Calculated properties

The (001) surface of SrMg3Cu (P21/m) (13.7 Å film) was studied in r2SCAN+rVV10, where its work function φ equals 3.77 eV. Within MACE-MPA-0 (machine-learned potential), Ti6As2O (C2/m, monoclinic) is found to have a mean atomic volume of 14.5 Å³ per atom. ZrIrSb (P-42m, tetragonal) was studied in DFT-PBEsol, where its ΔHf equals -0.66 eV atom⁻¹. VWB4 (Pmmm) was studied in DFT (r2SCAN), where its density equals 9.296 g/cm3, its mean NN distance equals 1.930 angstrom, its average distance d_avg from V to the 12 nearest atoms equals 2.334 angstrom and its average distance d_avg from W to the 12 nearest atoms equals 2.357 angstrom. Within BEEF-vdW, a (110)-oriented surface of Ti3Mo2Pt (P4/mmm, tetragonal) (6.7 Å thick film) (remark: doubtful: it includes the strain energy of another functional's geometry) is found to have a surface energy σ of 2.21 J/m². Within hybrid DFT (HSE06), Sn substituting for In (14-fold site) in SrCaLa2In4 (R-3m) (1 in 16) is found to have an average DOS within approximately ±0.4 eV of the Fermi level of 0.533 states/eV per atom. ordered MgS0.75Te0.125Se0.125 (I-42m, tetragonal) was studied in HLE16, where its hole conductivity effective mass (directional harmonic mean) equals 1.115 m_e and its median of the energy distribution of optical transitions equals 7.791 eV. Mn3FePdNi5 (Pmm2, orthorhombic) was studied in SevenNet-l3i5 (machine-learned potential) (remark: doubtful: it relaxed to a cell whose proportions differ from the given one's by over 8%), where its polycrystalline shear modulus in the Voigt-Reuss-Hill approximation equals 51.21 GPa, its Young's modulus E in the Hill approximation equals 138.0 GPa, its highest phonon frequency at q = 0 for the cell used in the calculation equals 283.2 cm⁻¹, its ΔH_mix relative to Fe4PdNi5 (Pmmm) and Mn4PdNi5 (Pmmm) equals 18.44 meV atom⁻¹, its Poisson's ratio (Hill) equals 0.347 and its speed of sound (longitudinal, polycrystalline) equals 5.010 km/s. ZrCoPt2 (I4/mmm, tetragonal) was studied in DFT (r2SCAN), where its unit-cell edge length a equals 3.949 angstrom, its unit cell dimension c equals 7.977 angstrom, its density equals 14.42 g/cm3, its mean NN distance equals 2.792 angstrom and its minimum nearest-neighbour distance equals 2.792 angstrom. Within HISS, substitutional Se on the I site in a sheet of CaTlTeI (1 out of 9) (remark: doubtful) is found to have an electron affinity (EA) of 5.49 eV. Ga4TaNb3O16 (C2) was studied in DFT (r2SCAN), where its ΔHf equals -2.64 eV atom⁻¹. Within DFT-PBEsol, a neutral interstitial B atom in Sr2Pd4As3 (C2, monoclinic) (cell size N_atoms = 36) (remark: doubtful) is found to have an average DOS within approximately ±0.4 eV of the Fermi level of 0.416 states/eV per atom. Within hybrid DFT (HSE06), a (100)-oriented surface of NbNiSi (P4/nmm, tetragonal) (3.5 Å thick film) is found to have a theoretical Eg of 0.00 eV. ZrRu (Cmcm, orthorhombic) was studied in DFT-PBEsol, where its average DOS within approximately ±0.4 eV of the Fermi level equals 0.592 states/eV per atom. Substitutional B on the C site (site 1 of 2) in Hf4C3O (Cmmm, orthorhombic) (1 out of 12) was studied in DFT (r2SCAN), where its energy of substitution equals 1.09 eV. Within DFT (LDA), ordered PtS0.2SeTe0.8 (P3m1, trigonal) is found to have an average DOS within approximately ±0.4 eV of the Fermi level of 0.338 states/eV per atom.